DFT results

Crystal & Symmetry & Case & Method & Density of states within about 0.4 eV of the Fermi level [states/eV per atom] \\
\hline
Au3Cu & Pm-3m & tungsten at the gold position, site fraction 1/24 & HSE06 & 0.314 \\
V3Pd2 & I4/mmm & W substituting for V (13-fold site), 1 in 15 & r²SCAN & 0.839 \\